Simulation summary

| Formula | Symmetry | Case | Functional | Remark | net magnetization [μB per atom] |
|---|---|---|---|---|---|
| Fe3SnGe | - | film, in (10-11) orientation,, about 8 Å thick (on the ordered crystal's own axes), with Os for the outermost Fe | mBEEF | - | 1.15 |
| MoCo3 | Pmmn, orthorhombic | - | DFT (PBEsol) | - | 0.30 |
| (100)-oriented RuFeSi surface | Cmcm, orthorhombic | 7.6 Å film | DFT (PBEsol) | - | 0.86 |
| (100)-oriented Fe5Ni7 surface | C2/m, monoclinic | 5.3 Å film | PBEsol+SOC | - | 1.60 |
| (100)-oriented CsVSe2 surface | C2/c, monoclinic | 10.5 Å film | DFT (PBEsol) | - | 0.13 |
| (100)-oriented vanadium(III) oxyfluoride surface | Pnma, orthorhombic | 10.5 Å film | DFT (PBEsol) | - | 0.67 |
| Ti4CrAlC2 | P-6m2 | (11-20) surface, 4.5 Å film | DFT (PBEsol) | - | 0.00 |
| Fe2CoPt3 | - | film, in (010) orientation,, about 11 Å thick ({110} on the underlying tetragonal axes) | HSE06 hybrid DFT | - | 1.66 |
| CoPt2Pd | R-3m | (11-20) surface, 6.8 Å film | HSE06 hybrid DFT | - | 0.84 |
| PuBi | Fm-3m | (110) surface, 11.1 Å film | DFT (PBEsol) | not the ground state | 2.59 |
| Cs2ReFBr5 | I4mm | (100) surface, 14.9 Å film | HSE06 hybrid DFT | not the ground state | 0.33 |
| (10-10)-oriented Li3CeSb2 surface | P-3m1, trigonal | 15.7 Å film | HSE06 hybrid DFT | - | 0.17 |
| (10-10)-oriented Ti2Mn3Si surface | P6_3/mmc, hexagonal | 4.1 Å film | DFT (PBEsol) | - | 0.63 |
| EuCdPb | P63mc | (11-20) surface, 5.0 Å film | HSEsol | - | 2.33 |
| (001)-oriented Fe8Co2Si surface | C2/m, monoclinic | 11.9 Å film | DFT (PBEsol) | - | 1.94 |
| (11-20)-oriented LaRuSbO6 surface | P312, trigonal | 7.9 Å film | r2SCAN meta-GGA | - | 0.22 |
| (110)-oriented Mg2Sc3Ni2 surface | Cmmm, orthorhombic | 3.6 Å film | DFT (PBEsol) | - | 0.21 |
| TaTi3Pt2Al6 | P3m1, trigonal | - | PBEsol+SOC | - | 0.09 |
| SrFe2O6 | P-31m | - | r2SCAN meta-GGA | - | 0.67 |
| Co2NiPt7Cu6 | P1, triclinic | - | r2SCAN meta-GGA | - | 0.39 |
| (100)-oriented CoNi2Zn surface | I4/mmm, tetragonal | 5.3 Å film | DFT-LDA | - | 0.63 |
| (11-20)-oriented MnFe3Ni surface | R3m, rhombohedral | 6.1 Å film | HSE12s | doubtful: the run may have ended in a false, metastable or unconverged electronic or spin state | 2.71 |
| NiTa2F12 | P-1, triclinic | two-dimensional structure, 1 layer | rVV10 | - | 0.13 |
| (010)-oriented Ba2MnB2O6 surface | C2/m, monoclinic | 8.0 Å film | HSE06 hybrid DFT | not the ground state | 0.45 |
| MnAg8Cu2 | C2/m, monoclinic | - | HISS | - | 0.42 |
| (100)-oriented CsCuF3 surface | P4/mbm, tetragonal | 9.7 Å film | r2SCAN meta-GGA | doubtful | 0.20 |
| CaCoF4 | I4_1/a, tetragonal | - | HISS | - | 0.50 |
| (001)-oriented Fe8Sn surface | I4/mmm, tetragonal | 3.6 Å film | r2SCAN meta-GGA | - | 2.57 |
| (0001)-oriented Mn3Co surface | P6_3/mmc, hexagonal | 5.8 Å film | DFT-LDA | doubtful | 0.80 |
| MnBiO4 | - | film, in (110) orientation,, about 8 Å thick (on the ordered crystal's own axes) | DFT-LDA | - | 0.33 |
| (110)-oriented Cs2NaTiBr6 surface | Fm-3m, cubic | 7.7 Å film | r2SCAN meta-GGA | - | 0.10 |
| MnGaAl2 | I4/mmm | (100) surface, 3.7 Å film | SOGGA | - | 0.30 |